Calculated properties

Q: What does PET-OMat-S (machine-learned potential) give for HfTiWSn (space group P4mm)?
A: The incompressibility is 136 GPa.

Task: estimate the MACE-MPA-0 (machine-learned potential) result for Co2Al2Si (space group P-3m1) (+1% uniaxial strain along [0001]).
Answer: cell volume per atom 13 Å³ per atom

Task: estimate the HISS result for intermetallic ZrTaRu₂ (space group Fm3̄m, No. 225).
Answer: cell volume per atom 16 Å³ per atom

Task: estimate the r2SCAN result for TiWAl (space group Fmm2).
Answer: EPC constant λ 0.467 and mean free path l_e of conduction electrons at 300 K 2.658 nm

Task: estimate the WC result for lithium scandium nickel germanide (LiScNiGe) (space group F4̄3m, No. 216).
Answer: cell volume per atom 14 Å³ per atom

Q: What does PET-OMAD-S (machine-learned potential) give for Sn₃SiGe₄ (space group Cm, No. 8) (at 0.5 gigapascals) (remark: without LO-TO splitting)?
A: The highest-frequency Γ mode without LO–TO splitting is 331 cm⁻¹.

Task: estimate the DSH result for zinc-blende beryllium selenide (shear strain of +3.38% between the [001] and [110] directions).
Answer: theoretical lowest direct bandgap 5.624 eV
In the lab, unstrained BeSe (zincblende, F-43m) shows a smallest direct gap of 5.5 eV (direct gap at zone centre).

Q: What does PBEsol give for ScInOSe₂ (space group P4/nmm, No. 129)?
A: The E_f is -1.7 eV atom⁻¹.